Al3PdSc3Ge2 (space group P-62m)
functional: r2SCAN
real part of the dielectric constant at a wavelength of 633 nm: 8.4
imaginary relative permittivity (2nk) at 633 nm: 22

Ga2CuRh4Mg (space group P4/mmm)
functional: r2SCAN
real part of the dielectric constant at a wavelength of 633 nm: -0.54
imaginary relative permittivity (2nk) at 633 nm: 17